Computed values

According to MACE-MPA-0 (machine-learned potential), Ag2MnInO4 (C2/m) has an atomic volume of 14.4 A^3/atom.
According to r²SCAN, CsMg2Cd2P3 (P4mm) has a calculated density of 4.029 g/cm³, an average nearest-neighbor distance of 2.743 angstrom, a lattice constant a of 4.405 angstrom, a cell length c of 10.60 angstrom and an average distance from the P site to the atoms in its nearest-neighbour shell of 2.664 angstrom.
At the vdW-DF-C09 level, AgBrCl (P21/m) (remark: without LO-TO splitting) shows a highest phonon wavenumber at q = 0 (without LO–TO splitting) of 234 cm-1.
According to r²SCAN, cristobalite-like GeSe2 (I-42d) has an electron effective mass of 0.74 m₀.
At the GW (G₀W₀@HSE06) level, SnSiO3 (R-3) (on the lattice of ZnSiO3) (remark: doubtful: a control may not isolate what it is meant to, or may not be quite as described) shows a theoretical smallest direct gap of 2.008 eV.
At the optB88-vdW level, Ta3Nb5Mo4 (I4/mmm) shows a ΔHf of -0.10 eV per atom.
At the SCAN level, ZrIrCoAl (F-43m) (+1.2% biaxial strain in the (001) plane) shows a magnetic moment per atom of 0.25 μB per atom.
According to PBEsol, Ru4PdSi5 (P4/mmm) has a bulk modulus B0 of 251 GPa.
According to r²SCAN, Li2Ga2S3Se (C2) has a calculated density of 3.282 g/cm³, a lattice constant a of 11.80 angstrom and a lattice angle β of the conventional cell of 118.1 deg.
According to r2SCAN+D3(BJ), La3YPSbBi2 (Pm) has a ΔHf of -1.43 eV per atom.
At the PBEsol level, RhPt2Sn (P4/mmm) shows an atomic volume of 15.6 A^3/atom.
According to r2SCAN+D3(BJ), 1T-TiS2 (P-3m1) (+2.25% shear strain between [11-20] and [1-100]) has an average nearest-neighbor distance of 2.405 angstrom, a min. Ti–1NN distance of 2.405 angstrom and a d_max from Ti to its first coordination shell of 2.426 angstrom.
According to LDA, AlBN2 (R3m) (at 10 GPa) has a theoretical band-gap energy of 2.86 eV.
According to rev-vdW-DF2, CuNb2Sb3 (P-4m2) has an atomic volume of 19.9 A^3/atom.
According to HSE06, Ni3InSn2 (P6/mmm) has an elastic constant C33 of 250.8 GPa, an elastic constant C44 of 55.50 GPa, a ν_VRH of 0.298, a longitudinal sound velocity vl (polycrystalline) of 4.804 km/s, a polycrystalline transverse sound velocity of 2.575 km/s and a ΘD (elastic) of 333.3 K.
According to GFN1-xTB (tight binding), Al6P5As (Pmm2) has a ΘD (elastic) of 452.4 K.
According to N12-SX, Ba2CdWO6 (I4/m) has a theoretical smallest direct gap of 5.015 eV.
According to PET-MAD-S 1.6 (machine-learned potential), Na2CdThTe4 (P2/m) (remark: without LO-TO splitting) has a highest phonon wavenumber at q = 0 (without LO–TO splitting) of 168 cm-1.
According to r²SCAN, SnSiC (Imm2) (on the lattice of GeSiC) has a density of electronic states g(E) within roughly 0.2 eV on either side of the Fermi level of 0.141 states/eV per atom.
At the PET-OMAD-S (machine-learned potential) level, LaCu3B (Pm-3m) shows a ΔHf of 0.08 eV per atom.
At the r²SCAN level, CoNi5 (Cmmm) shows a lowest Γ-point phonon frequency excluding acoustic modes (imaginary reported as negative) of 189.0 cm-1.
According to SCAN, CoIr2Si6 (P-3m1) has a density of electronic states g(E) within roughly 0.2 eV on either side of the Fermi level of 0.317 states/eV per atom.
According to HISS, MoZnAl2 (I-4m2) has an atomic volume of 14.4 A^3/atom.
According to SG4, InZn (Pmmn) (on the lattice of InSn) has a density of electronic states g(E) within roughly 0.2 eV on either side of the Fermi level of 0.442 states/eV per atom and a Fermi-surface average of vF of 10.92 10⁵ m/s.